DFT results

compound  case  theory  remark  result
wet-etch step in which aqueous OH⁻ breaks the Ge-H bond of SiGe (modeled as the cluster Ge(SiH3)(OH)2-H)  3 extra explicit H2O, [etchant] = 1 M, associative pathway  r2SCAN-D4/SMD//B3LYP-D4  this method missed its lab check; ωB97M-V's barriers for Ge and SiGe are far above those from measured etch rates  largest free energy barrier at 25 °C measured from the reactants or any preceding minimum 75.3 kJ/mol; log10 of the Eyring rate constant per bond (s⁻¹) at 25 °C and 1 M etchant -0.4
the aqueous cleavage of the Si-O bond of Si(OSiH3)F2-OSiH3 (a cluster model of SiO2) by HF2⁻  3 further explicit waters, etchant at 1 mol/L, a second alternative to the lowest path found, associative path  PBE0-D3(BJ)/SMD//B3LYP-D4  this method missed its lab check  largest free energy barrier at 25 °C measured from the reactants or any preceding minimum 39.9 kJ/mol
hydrolysis of the Si–O bond of Si(OH)3-OH in aqueous solution  associative mechanism, in pure water, 3 extra water molecules treated explicitly  ωB97M-V/C-PCM//B3LYP-D4  this method missed its lab check  largest free energy barrier at 25 °C measured from the reactants or any preceding minimum 98.7 kJ/mol; lg(k/s⁻¹) per bond from Eyring theory in pure H2O at 25 °C -4.5
aqueous cleavage of the Si-O bond of SiH(SiH3)2-OH (a cluster model of silicon) by HF2⁻  3 extra explicit H2O, [etchant] = 1 M, associative pathway  LC-ωPBE-D3(BJ)/SMD//B3LYP-D4  this method missed its lab check  largest free energy barrier at 25 °C measured from the reactants or any preceding minimum 59.2 kJ/mol; log10 of the Eyring rate constant per bond (s⁻¹) at 25 °C and 1 M etchant 2.4